Calculated properties

At the MACE-MPA-0 (machine-learned potential) level, Ca_Na in sodium lanthanum osmium hydride (NaLaOsH₆) (F4̄3m, #216) (on 1 of 8 sublattice sites) shows a substitution energy of -0.9 eV. According to r2SCAN meta-GGA, AgBiSTe (P4/nmm, #129) has a calculated band gap of 0.0 eV. At the r2SCAN meta-GGA level, W_Ge in α-quartz GeO₂ (P3₁21, #152) (on 1 of 9 sublattice sites) shows a cell spin magnetic moment of 2 μ_B and a maximum spin magnetic moment on a single atom of 0.909 μ_B. At the DFT (PBEsol) level, a (1 0 0) slab of PuOF (P4/nmm, #129) (film thickness 3.9 Å) shows an avg. NN distance rNN of 2.208 Å, a slab thickness between the outermost nuclei of 1.937 Å and a minimum nearest-neighbour distance of 2.142 Å.